{"formula": "Mg₂Ag₂In", "sg": "No. 127", "case": "(100)-oriented surface, 11.3 Å thick film", "xc": "r2SCAN", "mean distance to the nearest neighbour [Å]": 2.805, "distance between the film's outermost nuclei [Å]": 9.671, "shortest distance between two atoms [Å]": 2.755}
{"formula": "hexagonal La2O3", "sg": "P-3m1", "case": "(10-11) surface, 5.9 Å film", "xc": "HSE06", "mean distance to the nearest neighbour [Å]": 2.271, "distance between the film's outermost nuclei [Å]": 4.554, "shortest distance between two atoms [Å]": 2.211}
{"formula": "NiCu", "sg": "I41/amd", "case": "(001) surface, 12.2 Å film", "xc": "PBEsol", "mean distance to the nearest neighbour [Å]": 2.445, "distance between the film's outermost nuclei [Å]": 10.46, "shortest distance between two atoms [Å]": 2.404}
{"formula": "half-Heusler ZrNiGe", "sg": "No. 216", "case": "(110)-oriented surface, 6.2 Å thick film", "xc": "r2SCAN", "mean distance to the nearest neighbour [Å]": 2.452, "distance between the film's outermost nuclei [Å]": 4.143, "shortest distance between two atoms [Å]": 2.429}
{"formula": "Au₅CuSn₆", "sg": "No. 162", "case": "(101̄0)-oriented surface, 6.4 Å thick film", "xc": "r2SCAN", "mean distance to the nearest neighbour [Å]": 2.705, "distance between the film's outermost nuclei [Å]": 4.246, "shortest distance between two atoms [Å]": 2.620}
{"formula": "HfZrVS6", "sg": "Cm", "case": "sheet, 2 layers", "xc": "r2SCAN+D3(BJ)", "mean distance to the nearest neighbour [Å]": 2.436, "height between the outermost atoms [Å]": 8.808, "mean spacing of the layers [Å]": 5.787}
{"formula": "VRu3", "sg": "Pm-3m", "case": "(111) surface, 13.0 Å film", "xc": "r2SCAN", "mean distance to the nearest neighbour [Å]": 2.534, "distance between the film's outermost nuclei [Å]": 10.80, "shortest distance between two atoms [Å]": 2.481}
{"formula": "YZr₄Ru₅", "sg": "No. 123", "case": "(110)-oriented surface, 6.9 Å thick film", "xc": "r2SCAN", "mean distance to the nearest neighbour [Å]": 2.748, "distance between the film's outermost nuclei [Å]": 5.139, "shortest distance between two atoms [Å]": 2.643}
{"formula": "Mg₆Pt₅Ag", "sg": "No. 10", "case": "(001)-oriented surface, 13.7 Å thick film", "xc": "r2SCAN", "mean distance to the nearest neighbour [Å]": 2.696, "distance between the film's outermost nuclei [Å]": 11.75, "shortest distance between two atoms [Å]": 2.615}
{"formula": "CaNi₂Ga₂", "sg": "No. 129", "case": "(100)-oriented surface, 8.2 Å thick film", "xc": "r2SCAN", "mean distance to the nearest neighbour [Å]": 2.446, "distance between the film's outermost nuclei [Å]": 6.336, "shortest distance between two atoms [Å]": 2.284}
{"formula": "Y₃AsS₂", "sg": "No. 164", "case": "(112̄0)-oriented surface, 9.8 Å thick film", "xc": "r2SCAN", "mean distance to the nearest neighbour [Å]": 2.727, "distance between the film's outermost nuclei [Å]": 8.433, "shortest distance between two atoms [Å]": 2.633}
{"formula": "Au2ZnAl2", "sg": "Pmmn", "case": "(010) surface, 8.7 Å film", "xc": "r2SCAN", "mean distance to the nearest neighbour [Å]": 2.543, "distance between the film's outermost nuclei [Å]": 6.642, "shortest distance between two atoms [Å]": 2.506}
{"formula": "Zr₄RuAlC₂", "sg": "No. 187", "case": "(112̄0)-oriented surface, 8.1 Å thick film", "xc": "r2SCAN", "mean distance to the nearest neighbour [Å]": 2.309, "distance between the film's outermost nuclei [Å]": 6.617, "shortest distance between two atoms [Å]": 2.150}
{"formula": "TiVMoCo", "sg": "No. 99", "case": "(110)-oriented surface, 8.5 Å thick film", "xc": "r2SCAN", "mean distance to the nearest neighbour [Å]": 2.441, "distance between the film's outermost nuclei [Å]": 6.462, "shortest distance between two atoms [Å]": 2.310}
{"formula": "Sn₂Ge₃S₂Se₃", "sg": "No. 8", "case": "(010)-oriented surface, 7.9 Å thick film", "xc": "PBEsol", "mean distance to the nearest neighbour [Å]": 2.554, "distance between the film's outermost nuclei [Å]": 6.304, "shortest distance between two atoms [Å]": 2.427}
{"formula": "Ca₃Sc₂HfAs₆", "sg": "No. 12", "case": "(010)-oriented surface, 11.8 Å thick film", "xc": "r2SCAN", "mean distance to the nearest neighbour [Å]": 2.690, "distance between the film's outermost nuclei [Å]": 10.60, "shortest distance between two atoms [Å]": 2.568}
{"formula": "Zr₂MoRh", "sg": "No. 225", "case": "(110)-oriented surface, 9.2 Å thick film", "xc": "r2SCAN", "mean distance to the nearest neighbour [Å]": 2.765, "distance between the film's outermost nuclei [Å]": 6.914, "shortest distance between two atoms [Å]": 2.719}
{"formula": "RhNi₃", "sg": "No. 194", "case": "(0001)-oriented surface, 8.2 Å thick film", "xc": "r2SCAN", "mean distance to the nearest neighbour [Å]": 2.489, "distance between the film's outermost nuclei [Å]": 6.139, "shortest distance between two atoms [Å]": 2.482}
{"formula": "Hf₃S₄Se₂", "sg": "No. 157", "case": "ultrathin sheet, 1-layer", "xc": "HSE06+D3", "mean distance to the nearest neighbour [Å]": 2.561, "height between the outermost atoms [Å]": 3.013, "lattice constant a [Å]": 6.339}
{"formula": "Cu₂CdGeS₄", "sg": "No. 121", "case": "(100)-oriented surface, 13.6 Å thick film", "xc": "r2SCAN", "mean distance to the nearest neighbour [Å]": 2.258, "distance between the film's outermost nuclei [Å]": 13.80, "shortest distance between two atoms [Å]": 2.146}
{"formula": "Sc2TiZn6", "sg": "P6/mmm", "case": "(10-10) surface, 12.8 Å film", "xc": "r2SCAN", "mean distance to the nearest neighbour [Å]": 2.605, "distance between the film's outermost nuclei [Å]": 10.72, "shortest distance between two atoms [Å]": 2.443}
{"formula": "Zr₅GaSn₂", "sg": "No. 140", "case": "(101)-oriented surface, 12.2 Å thick film", "xc": "r2SCAN", "mean distance to the nearest neighbour [Å]": 2.855, "distance between the film's outermost nuclei [Å]": 11.07, "shortest distance between two atoms [Å]": 2.734}
{"formula": "NiNbO₄", "sg": "No. 12", "case": "(001)-oriented surface, 12.2 Å thick film", "xc": "r2SCAN", "mean distance to the nearest neighbour [Å]": 1.855, "distance between the film's outermost nuclei [Å]": 10.84, "shortest distance between two atoms [Å]": 1.754}
{"formula": "RhPdZnGa", "sg": "No. 99", "case": "(110)-oriented surface, 8.6 Å thick film", "xc": "r2SCAN", "mean distance to the nearest neighbour [Å]": 2.544, "distance between the film's outermost nuclei [Å]": 6.775, "shortest distance between two atoms [Å]": 2.463}
{"formula": "Tl₂HgSnTe₄", "sg": "No. 121", "case": "(100)-oriented surface, 8.4 Å thick film", "xc": "HSE06", "mean distance to the nearest neighbour [Å]": 2.928, "distance between the film's outermost nuclei [Å]": 7.431, "shortest distance between two atoms [Å]": 2.750}
{"formula": "Hf₂ZrSnS₈", "sg": "No. 12", "case": "ultrathin sheet, 2 layers thick", "xc": "r2SCAN+D3(BJ)", "mean distance to the nearest neighbour [Å]": 2.540, "height between the outermost atoms [Å]": 8.928, "mean spacing of the layers [Å]": 5.926}
{"formula": "Nb8Mo", "sg": "I4/mmm", "case": "(100) surface, 9.8 Å film", "xc": "r2SCAN", "mean distance to the nearest neighbour [Å]": 2.739, "distance between the film's outermost nuclei [Å]": 7.928, "shortest distance between two atoms [Å]": 2.674}
{"formula": "MAX-phase Mo₂GaC", "case": "(101̄0)-oriented surface, 5.3 Å thick film", "xc": "r2SCAN", "mean distance to the nearest neighbour [Å]": 2.238, "distance between the film's outermost nuclei [Å]": 6.258, "shortest distance between two atoms [Å]": 2.092}
{"formula": "WCrB", "sg": "No. 71", "case": "(100)-oriented surface, 6.1 Å thick film", "xc": "r2SCAN", "mean distance to the nearest neighbour [Å]": 2.085, "distance between the film's outermost nuclei [Å]": 4.573, "shortest distance between two atoms [Å]": 1.708}
{"formula": "Rh2InP", "sg": "Pmmn", "case": "(100) surface, 5.3 Å film", "xc": "r2SCAN", "mean distance to the nearest neighbour [Å]": 2.367, "distance between the film's outermost nuclei [Å]": 3.547, "shortest distance between two atoms [Å]": 2.204}
{"formula": "CaCoMnGe₂", "sg": "No. 119", "case": "(100)-oriented surface, 5.9 Å thick film", "xc": "PBEsol", "mean distance to the nearest neighbour [Å]": 2.456, "distance between the film's outermost nuclei [Å]": 4.277, "shortest distance between two atoms [Å]": 2.252}
{"formula": "CaPt2Ga2", "sg": "P4/nmm", "case": "(100) surface, 6.1 Å film", "xc": "r2SCAN", "mean distance to the nearest neighbour [Å]": 2.592, "distance between the film's outermost nuclei [Å]": 4.760, "shortest distance between two atoms [Å]": 2.446}